{"compound": "In3Sb2", "space_group": "P-3m1", "system": "(10-10) surface, 4.2 Å film", "method": "r2SCAN+SOC", "electron work function [eV]": 4.20}
{"compound": "Pt5NiGe4", "space_group": "Amm2", "system": "(010) surface, 5.2 Å film", "method": "r2SCAN", "electron work function [eV]": 5.15}
{"compound": "MgPt2In", "system": "(100) thin film, film thickness ca. 8 Å, Miller indices {110} referred to the underlying tetragonal lattice", "method": "MS-PBEl", "electron work function [eV]": 4.13}
{"compound": "(101) tetragonal Sc4Co surface", "space_group": "I4/m", "system": "t_film = 8.9 Å", "method": "LDA", "electron work function [eV]": 3.10}
{"compound": "(100) tetragonal TiSiC2 surface", "space_group": "P-4m2", "system": "t_film = 4.8 Å", "method": "PBEsol", "electron work function [eV]": 4.40}
{"compound": "Y5RhPd4", "space_group": "P4/mmm", "system": "(101) surface, 6.8 Å film", "method": "r2SCAN+rVV10", "electron work function [eV]": 3.67}
{"compound": "V4WRu", "space_group": "Cmmm", "system": "(100) surface, 10.5 Å film", "method": "r2SCAN", "electron work function [eV]": 4.72}
{"compound": "SrZn2As2", "system": "(100) film, about 8 Å thick (on the ordered crystal's own axes), with Bi for the outermost As", "method": "SG4", "electron work function [eV]": 3.51}
{"compound": "(001) monoclinic VSnS4 surface", "space_group": "P2_1/c", "system": "t_film = 12.4 Å", "method": "PBEsol", "electron work function [eV]": 4.79}
{"compound": "ZrAgAl", "system": "(100) thin film, thickness ~11 Å, Zn replacing the outermost Ag atoms", "method": "r2SCAN", "electron work function [eV]": 3.62}
{"compound": "(110) monoclinic Ni5As surface", "space_group": "C2/m", "system": "t_film = 8.1 Å", "method": "HSE06", "electron work function [eV]": 4.93}
{"compound": "(110) tetragonal HfZrGa2 surface", "space_group": "I4_1md", "system": "t_film = 6.8 Å", "method": "r2SCAN", "electron work function [eV]": 4.45}
{"compound": "Y3Ru2Au", "space_group": "P4/mmm", "system": "(110) surface, 9.6 Å film", "method": "LDA", "electron work function [eV]": 3.33}
{"compound": "(11-20) hexagonal YHfPt4Ga2 surface", "space_group": "P-6m2", "system": "t_film = 8.6 Å", "method": "HISS", "electron work function [eV]": 4.36}
{"compound": "(001) tetragonal WMo2O6 surface", "space_group": "P4_2/mnm", "system": "t_film = 8.1 Å", "method": "PBEsol", "electron work function [eV]": 3.41}
{"compound": "Sr3PdSn3Bi2", "system": "(10-10) film, about 14 Å thick (on the ordered crystal's own axes), with Eu for the outermost Sr", "method": "PBEsol", "electron work function [eV]": 3.24}